Computed values

Crystal  Space group  Method  V/N [Å^3/atom]
LiSbSe2  R-3m, no. 166  vdW-DF3-opt1  23